DFT results

When RbAgSiBr6 (space group P312) is calculated with SevenNet-0+D3(BJ) (machine-learned potential), the elastic stiffness constant C11 is 25.01 GPa, the elastic stiffness constant C12 is 19.72 GPa, the elastic stiffness constant C13 is 11.97 GPa, the elastic stiffness constant C33 is 12.69 GPa and the elastic stiffness constant C44 is 6.02 GPa.
When the beryllium mercury telluride BeHg₆Te₇ (space group R3, #146) is calculated with HSE06 hybrid DFT, the average electron effective mass is 0.03 m_0.
When C₁₈H₁₀Te₄ (space group P1̄, #2) (at 3 GPa) is calculated with r2SCAN+D3(BJ), the calculated E_gap is 0.0 eV.
When the titanium tantalum oxide TiTaO₄ (space group P2/c, #13) is calculated with DFT (PBEsol), the enthalpy of formation is -2.9 eV/atom.
We ran rev-vdW-DF2 on HfTiIr4Zn2 (space group I-4m2) (remark: doubtful: it includes the strain energy of another functional's geometry) and found that its enthalpy of formation is -0.6 eV/atom.
We ran mBEEF on La₂FeIr₄Pb₃ intermetallic (space group P4̄m2, #115) and found that its density of states within about 0.2 eV of the Fermi energy is 0.735 states/eV per atom, its spin polarization P close to the Fermi level is -31.16 % and its highest spin moment of any atom is 3.119 μB.
We ran r2SCAN meta-GGA on CoRh₄ intermetallic (space group I4/m, #87) and found that its enthalpy of formation is 0.0 eV/atom.
When Ta₃Mo₅ intermetallic (space group Imm2, #44) (at 8 GPa) is calculated with r2SCAN+rVV10, the density of states within about 0.2 eV of the Fermi energy is 0.454 states/eV per atom.
We ran DFT (PBEsol) on BaYMn4P4 (space group P4/mmm) (at 3 GPa) and found that its atomic volume is 15 A^3/atom.
When C₅FeO₅ (space group C2/c, #15) is calculated with MN12-SX, the calculated E_gap is 4.8 eV.
When VPd₃ intermetallic (space group P6₃/mmc, #194) is calculated with rVV10, the net magnetic moment μ is 0.3 μB per atom.
We ran r2SCAN meta-GGA on SrCaCu2As2 (space group P-3m1) and found that its enthalpy of formation is -1.0 eV/atom.
When the gold lithium antimonide Au₂LiSb (space group P4/mmm, #123) is calculated with DFT (PBEsol), the bulk modulus B is 91 GPa.
We ran DFT (PBEsol) on SrCa4Ag5 (space group P4/mmm) and found that its bulk modulus B is 40 GPa.
We ran SevenNet-l3i5 (machine-learned potential) on the manganese palladium oxide MnPdO₄ (space group P2₁/c, #14) and found that its modulus of rigidity (Hill average) is 56.87 GPa, its Hill-averaged Young's modulus is 144.2 GPa, its Poisson's ratio (Hill) is 0.268, its polycrystalline longitudinal sound velocity is 5.508 km s⁻¹, its shear sound speed (polycrystalline) is 3.103 km s⁻¹ and its elastic Debye temperature θ_D is 468.5 K.
We ran r2SCAN meta-GGA on BaPd₂Zn intermetallic (space group Pmmn, #59) and found that its atomic volume is 23 A^3/atom.
When the uranium cobalt boride UCo₄B (space group P6/mmm, #191) is calculated with DFT (PBEsol) (remark: doubtful), the density of states within about 0.4 eV of the Fermi energy is 1.219 states/eV per atom, the spin polarization P close to the Fermi level is -32.05 % and the highest spin moment of any atom is 1.104 μB.
When the rubidium strontium chloride RbSrCl₃ (space group P4/mbm, #127) is calculated with vdW-DF-cx, the calculated lowest direct bandgap is 5.042 eV.
When a sheet of ordered GeSe₀.₅Te₀.₅ is calculated with HSE06 hybrid DFT, the calculated E_gap is 0.9 eV.
When the barium tin lead oxide Ba₂SnPbO₆ (space group P4/mmm, #123) is calculated with DFT (PBEsol), the atomic volume is 15 A^3/atom.
We ran HSE06+D3 on TiZr₃S₄Se₄ (space group P3m1, #156) (+0.5% uniaxial strain along [1-100]) and found that its calculated lowest direct bandgap is 1.040 eV, its strain energy is 0.186 meV/atom and its applied uniaxial stress (σ > 0 for tension) is 0.601 GPa.
When Sc₂VAsO₈ (space group Amm2, #38) is calculated with DFT (PBEsol), the median photon energy of the optical transitions is 6.992 eV.
When Hf₂SnS₄Se₂ (space group P3m1, #156) (at 2 GPa) is calculated with r2SCAN+rVV10, the calculated lowest direct bandgap is 1.568 eV.
When ZrSnS4 (space group C2/m) is calculated with DFT-LDA, the atomic volume is 21 A^3/atom.
We ran r2SCAN meta-GGA on In4AlAsSb4 (space group R3m) (-1.5% biaxial strain in the (0001) plane, other dimensions held) and found that its nearest-neighbor distance averaged over all atoms is 2.694 Å, its shortest bond length from As to its first coordination sphere is 2.449 Å and its maximum first-shell bond length around arsenic is 2.696 Å.
When the iron cobalt nitride Fe₃CoN₄ (space group P4̄3m, #215) is calculated with HSE06 hybrid DFT, the calculated E_gap is 0.0 eV.
We ran r2SCAN meta-GGA on Sb4Te3 (space group R-3m) (-3% uniaxial strain along [11-20]) and found that its average transverse strain is 1.498 %.
We ran r2SCAN+D3(BJ) on YBrClI (space group P1̄, #2) (-0.5% uniaxial strain along [010]) and found that its maximum first-shell bond length around chlorine is 3.461 Å and its average transverse strain is 0.265 %.
When ordered Si₀.₅Ge₀.₄Sn₀.₁ (space group Imm2, #44) (at 4 GPa) is calculated with HSE06 hybrid DFT, the atomic volume is 21 A^3/atom.
When Ga₇NAs₆ (space group R3m, #160) is calculated with PET-OMat-S (machine-learned potential) (remark: without LO-TO splitting), the maximum zone-center phonon frequency (no LO-TO splitting) is 549 cm-1.
When Mn2FePtPd2 (space group P4mm) (+1.5% uniaxial strain along [110]) is calculated with r2SCAN meta-GGA (remark: not the ground state), the density of states within about 0.2 eV of the Fermi energy is 0.520 states/eV per atom, the spin polarization P close to the Fermi level is -56.22 %, the highest spin moment of any atom is 4.132 μB, the strain energy is 1.411 meV/atom and the applied uniaxial stress (σ > 0 for tension) is 1.945 GPa.
When the titanium cobalt silicide TiCo₆Si₅ (space group Cmmm, #65) is calculated with r2SCAN meta-GGA, the density of states within about 0.4 eV of the Fermi energy is 0.357 states/eV per atom, the spin polarization P close to the Fermi level is 25.79 % and the highest spin moment of any atom is 1.106 μB.